Simulation summary

formula, symmetry, system, functional, remark, result
CaF₂, Fm3̄m, "diffusion of interstitial chromium, path: the lowest for long-range travel, charge +3", HSE06 hybrid DFT, the supercell may bias an open shell's anisotropy; not checked against measurements, "strain derivative of the migration barrier for biaxial strain in the (001) plane (tensile positive), minimum over orientations -79 meV/%; dE_m/dε for in-plane biaxial strain, (001) plane (ε > 0 in tension, max. over orientations) 4 meV/%; smallest signed change in migration barrier per unit tensile strain over all orientations, uniaxial stress along [110] -98 meV/%; largest (most positive) strain coefficient of the migration energy among orientations, under uniaxial tension along [110] 58 meV/%"
a-GaZnO (Ga:Zn = 5:1), -, "Ga atom (bonded to 4 O; 2.02 Å from the defect) at an O vacancy (charge +2; the missing O was bonded to 3 Ga; nearest metals Ga at 1.5 Å, Ga at 2.0 Å, Ga at 2.8 Å, Ga at 3.0 Å and Ga at 3.4 Å)", r2SCAN meta-GGA, such values missed their lab check; a learned potential made the glass, nuclear quadrupole coupling constant C_Q of ⁷¹Ga 24.3 MHz; quadrupolar asymmetry parameter η_Q 0.47
α-cristobalite SiO2(101) with 4.9 single silanols per nm², -, "reaction O-H* + V(NEtMe)4 → O-V(NEtMe)3* + HNEtMe (first ligand exchange), 1.63 nm² cell", r2SCAN+rVV10, the saddle covers only a later part of the step, zero-point-energy correction to the energy barrier from the initial state of the path 0.00 eV; ZPE contribution to the saddle-point energy relative to the separated reactants 0.07 eV
gas-phase reaction e + SiH(NiPr₂) → Si(NiPr₂) + H⁺ + 2e, -, -, CCSD(T)//ωB97X-D3(BJ), not checked against measurements, thermodynamic threshold energy at 0 K 16.83 eV
single interstitial Ir atom in a-La₂Si₂O₇, -, "charge q = 0, average of all cells", r2SCAN meta-GGA, not checked against measurements; a learned potential made the glass, energy barrier to migrate 10 Å from the most stable site 2.42 eV
gaseous TaCl4(Me-amd), -, "name: tetrachloro(N,N'-dimethylacetamidinato)tantalum", G0W0@ωB97X-D3(BJ)//ωB97X-D3(BJ), not checked against measurements, "ionisation energy of occupied level 25, counted from the highest, degenerate levels grouped 30.4 eV"
AbA–BcB–CaC–BcB–AbA–BcB-stacked 6-layer WS₂ slab, -, "stacking sequence read from the bottom up, capital letters denote anions", DFT-LDA, not checked against measurements, in-plane lattice parameter a constrained to the monolayer value 3.131 Å; potential step (top vacuum minus bottom vacuum) -81.5 mV; out-of-plane dipole moment per unit area P_2D (positive upward) -0.722 pC/m
amorphous InGaZnO4 (cooled at 270 K/ps), -, "O atom (bonded to 2 In and 1 Ga; 3.46 Å from the defect) at an O vacancy with one H 3.5 Å away (charge -1; as H on metal; the missing O was bonded to 1 In and 3 Zn; the metals nearest to the vacant site are In at 1.6 Å, In at 1.8 Å, Zn at 2.0 Å, Zn at 3.6 Å and In at 3.9 Å)", r2SCAN meta-GGA, "not checked against measurements; a learned potential made the glass; metals trap two of the electrons, and in HSE06 such forms are almost never as stable as charge +1; includes a lasting rearrangement of the glass; without the cell's charged background, about 0.2 eV higher per unit of positive charge; with the core hole its sign may differ", initial-state O 1s core-level binding energy shift relative to the O average in the defect-free film 0.15 eV; initial-state ΔBE(O 1s) vs. the same atom without the defect 0.01 eV
(2×1) Ge(100) with one bromine atom chemisorbed on each atom of the surface dimers, -, "etch step (*Ge)2GeBr2 → the surface without it + GeBr2(g) (GeBr2 leaving; once the site has reacted with 1 Br2), A_cell = 1.28 nm²", r2SCAN+rVV10, includes the strain of a crowded layer; one ligand starts as a bridge to another atom; other bonds change too; so low a frequency is only rough, lower bound on the imaginary frequency of the transition state 13 cm⁻¹
wurtzite BeO, P6₃mc, argon in an interstitial position, r2SCAN with HSE06 band edges, the carriers may be the host's own; a lower state may be missing; the host's gap may be too narrow, (0/-2) transition level above the valence band 8.09 eV; (0/-2) transition level below the conduction band 1.47 eV
V_O+H near the interface of the HfO₂/SiO₂/Si(001) stack (model 2), -, "located 2.6 Å into the amorphous SiO₂ film from interface 1, the upper (001) silicon surface", r2SCAN meta-GGA, one site in one model; the same calculation in HSE06 missed its lab check, "E_t − E_v (0/-1), Si 0.72 eV"
bare Ru(0001), -, "I atom (bonded to Ti, and to 3 Ru of the surface; one of 2 alike) of intact adsorbed TiI4, coverage 0.99 per nm²", PBEsol ΔSCF on r2SCAN+rVV10 geometries, "not checked against measurements; partly dissociated, with a bond stretched by over 18%; at best metastable, as a reacted form is lower", "core-level I 3d5/2 binding-energy shift (relative to I bonded to Ti in gaseous titanium tetraiodide, after adding the adsorbate-free surface's work function) -0.85 eV"